First-principles data

r2SCAN+rVV10//rev-vdW-DF2 run on Si₂H₆* dissociation into SiH₃SiH₂* and H* on the Si-terminated (112) surface of tetragonal WSi₂ with 16.9 preadsorbed F atoms per nm², 1.24 nm² cell (remark: the same calculation in rev-vdW-DF2 missed its lab check on clean surfaces' barriers; the layer has a lower arrangement that the search missed; the surface itself rearranges; counts from the reactant's rearranged layer; the top may be too high, as its layer is in a higher form than the reactant's; may include a further rebuilding of the surface; it binds differently on the clean surface) finished: transition-state destabilization relative to the clean surface, both energies referenced to the gas (positive = less stable) = 1.14 eV
r²SCAN run on a-InGaZnO₄ (cooling rate 3 K/ps), O atom (bonded to 1 In, 1 Ga and 2 Zn; to 2 In, 1 Ga and 1 Zn without the defect; 3.39 Å from the defect) at an O vacancy (charge 0; the missing O was bonded to 2 In and 2 Zn; nearest metals In at 1.9 Å, In at 1.9 Å, Zn at 2.2 Å, Zn at 2.3 Å and Ga at 3.4 Å) (remark: such values missed their lab check; a learned potential made the glass) finished: ¹⁷O C_Q = -3.39 MHz, electric-field-gradient (EFG) asymmetry η = 0.49
r2SCAN+rVV10 run on zero-bias junction of w-Al₀.₆₇Sc₀.₃₃N(0001) with Ti-terminated TiN(111) on both sides, 8 cation planes thick, ordered alloy with zigzag chains of the rarer cation, rock-salt TiN strained to fit the film, single domain, with 1/3 O added for each outermost cation at its top interface, polarized toward the top interface (remark: not checked against measurements; the electrode is strained by up to 5.6%) finished: out-of-plane polarisation at the film centre normalised to the bulk value = 104 %
r2SCAN on r2SCAN+rVV10 geometries run on bare Mo(110), C atom (bonded to H and 2 C, and to Mo of the surface) of intact adsorbed HfCp(NMe2)3, coverage 0.89 per nm² (remark: partly dissociated, with a bond stretched by over 18%) finished: initial-state Bader charge of C (no core hole) = -0.30 e, C Bader charge (core-hole state, incl. hole charge) = -1.17 e, increase in the adsorbate's Bader electron population with the core hole (an overestimate of the charge transfer) = 0.86
HSE06 run on cubic diamond (C), interstitial As, in the lowest form on its migration path (remark: a rival form or path lies close; the same calculation in r2SCAN missed its lab check) finished: lowest principal value of the defect elastic dipole, q = -1, Fermi energy at the valence-band maximum (expansion positive) = 42.8 eV, middle eigenvalue of the elastic dipole tensor, charge state -1, EF at the valence band maximum (positive for lattice expansion) = 54.9 eV, largest principal value of the elastic dipole tensor in charge state -1 with the Fermi level at the VBM (positive for lattice expansion) = 96.9 eV
scalar-relativistic ωB97M-V run on Ta + Hg system (two neutral atoms in free space), lowest electronic state found, classical scattering by the repulsive part of the potential, by centre-of-mass energy (remark: not checked against measurements) finished: transport cross section at 100 eV = 5.68 Å², transport cross section at 300 eV = 3.73 Å², transport cross section at 1000 eV = 2.23 Å², transport cross section at 3000 eV = 1.31 Å²
HSE06 run on monoclinic ZrO₂, Ge–Si complex (Ge_{Zr}–Si_{Zr}), charge +1, spin 1/2, about C1 symmetry, nucleus: Ge with 5 O at 1.80 to 1.93 Å, part of the defect, 4.77 Å from the atom with the most spin (remark: the isotropic part lacks core polarization) finished: ⁷³Ge isotropic HF parameter a = 0.10 MHz, b(⁷³Ge) (hyperfine tensor with A∥ = a + 2b) = -0.04 MHz
harmonic transition-state theory on optB88-vdW//rev-vdW-DF2 run on surface step CH₂CH* → CH₂* + CH* on aluminum/copper-terminated θ-CuAl₂(101) (remark: the same calculation in rev-vdW-DF2 missed its lab check on barriers; the barrier may be too low, as DFT didn't follow the whole path) finished: log10 of the rate constant of the forward reaction in s⁻¹ at 200 °C = -1.1, log10 of the rate constant of the forward reaction in s⁻¹ at 300 °C = 1.3, log10 of the rate constant of the forward reaction in s⁻¹ at 400 °C = 3.0, log10(k_rev/s⁻¹) at 300 °C, per site at unit coverages = 6.2